Simulation summary

transition-state theory on HSE06-D3(BJ)//r2SCAN+rVV10 predicts that the reaction OH* + Hacac → acac* + H2O (Hacac = acetylacetone (enol)) on methylated a-SiO2 (SiOCH model) with 2.8 Si-CH3 and 1.4 OH per nm² (supercell area 1.45 nm², p_gas = 10 Pa) (remark: r2SCAN+rVV10 missed its lab check on sticking probabilities; a higher saddle may lie on the way; a lower path may exist; one patch of a glass that a learned potential made; the slab may have a lower form) has a Arrhenius activation energy of the reaction from the adsorbed state (250 °C) of 1.42 eV, a log10 of the rate constant of the reaction from the adsorbed state in s⁻¹ (250 °C) of -1.6, a log10 of the reverse rate constant in s⁻¹ (250 °C) of 7.9 and a log10 of the reaction probability per collision (250 °C) of -11.6.